formula  case  functional  remark  result
clean Si(100)-p(2×2) surface with asymmetric dimers  Si atom (in C3H9Si; bonded to 3 C, and to Si of the surface) of reacted SiMe3F (split into C3H9Si (on Si) and F (on Si)), coverage 0.85 per nm²  HSE06 ΔSCF on r2SCAN+rVV10 geometries  its lab check passed, but had no case like this; other products may be lower  Si 2p3/2 BE (vs. E_vac of the adsorbate-free surface, one-point calibration to experiment) 104.83 eV; Si 2p3/2 CLS relative to the substrate component 0.54 eV
α-cristobalite SiO2(101) with 2.4 OSiMe3 and 2.4 OH per nm²  surface Si atom (bonded to O and 2 C, and to O of the adsorbate; 1.2 Å below the adsorbate-free surface's top heavy atom) beside reacted O3 (turned into CH3O3 (with CH3 from the slab, on Si)), coverage 0.61 per nm²  r2SCAN ΔSCF on r2SCAN+rVV10 geometries  its lab check passed, but had no case like this; one of several forms of this termination; other products may be lower  Si 2p3/2 BE (vs. E_vac of the adsorbate-free surface, one-point calibration to experiment) 106.51 eV; Si 2p3/2 CLS relative to the substrate component -1.34 eV; Si 2p3/2 XPS shift due to initial-state effects, measured from the substrate's own peak -1.14 eV; ΔBE_final(Si 2p3/2) vs. substrate peak -0.20 eV